Simulation summary

## α-strontium metasilicate, Ag dopant on a Sr site (site 2 of 2), 1 in 6
HSE results
ΔE$_{sub}$: 8.39 eV